Simulation summary

Compound	Symmetry	Case	Theory	Remark	Result	measured
TiSiC2	P-4m2	at 15 GPa	r2SCAN	-	lattice constant a 3.116 Å; lattice constant c 4.521 Å; density 3.783 g/cm³; mean distance to the nearest neighbour 1.897 Å; shortest distance from Si to its first shell of neighbours 1.867 Å; longest distance from Si to its first shell of neighbours 1.867 Å	-
cubic MoV	Fd-3m	-	HSE06	-	elastic constant C44 5.01 GPa; Poisson's ratio (Hill average) 0.446	-
chalcopyrite P2SnZn	-	+0.8% biaxial strain parallel to (100)	GLLB-SC	-	calculated band gap 1.5 eV	P2SnZn (chalcopyrite, I-42d): band gap 1.45 eV (300 K, direct, undoped)
cubic double perovskite Ba2O6WZn	-	-	HSE06	-	calculated band gap 4.6 eV	-
Au2CuSi	P4/mmm	-	rev-vdW-DF2	-	density of states within about 0.2 eV of the Fermi level 0.295 states/eV per atom; mean Fermi velocity 9.235 10⁵ m/s	-
cubic Fe5Zr	F-43m	at p = 5 GPa	HISS	-	calculated band gap 0.0 eV	-
Ti2MoCu	Fm-3m	-	r2SCAN	-	density 7.126 g/cm³; mean distance to the nearest neighbour 2.683 Å; lattice constant a 6.196 Å; mean distance from the Cu site to its 8 nearest neighbours 2.683 Å	-
tetragonal BaSi3Zn	I4mm	-	MS-PBEl	-	density of states within about 0.2 eV of the Fermi level 0.305 states/eV per atom	-
cubic C3GeSi4	P-43m	-0.8% biaxial strain parallel to (001)	r2SCAN	-	density of states within about 0.2 eV of the Fermi level 0.115 states/eV per atom; energy relative to the unstrained cell 1.671 meV/atom; mean in-plane stress, positive in tension -2.659 GPa	-
tetragonal Au2CuTi	P4mm	-	PBEsol+SOC	-	net moment 0.2 μB/atom	-
rhombohedral In2N4ScY	R3m	-	MACE-MPA-0 (machine-learned potential)	-	shear modulus (Hill average) 92.85 GPa; Young's modulus (Hill average) 233.6 GPa; elastic constant C11 298.0 GPa; elastic constant C12 98.29 GPa; elastic constant C13 82.72 GPa; elastic constant C33 325.6 GPa	-
VS2	R-3m	-	optB86b-vdW	-	net moment 0.0 μB/atom	-
monoclinic MnPtSe4	P2/m	-	LDA	not the ground state; doubtful: it relaxed to a cell whose proportions differ from the given one's by over 8%	net moment 0.4 μB/atom	-
tetragonal NbO10P2Sb	P4mm	-0.8% biaxial strain parallel to (001)	PBEsol	-	energy relative to the unstrained cell 1.778 meV/atom; mean in-plane stress, positive in tension -3.061 GPa	-
Pt2B	P4/mmm	-	LDA	-	energy of formation -0.1 eV/atom	-
tetragonal BaNiSn3	I4mm	+2% (001) biaxial strain, out-of-plane dimension fixed	r2SCAN	-	density of states within about 0.2 eV of the Fermi level 0.393 states/eV per atom; energy relative to the unstrained cell 9.187 meV/atom; mean in-plane stress, positive in tension 2.649 GPa	-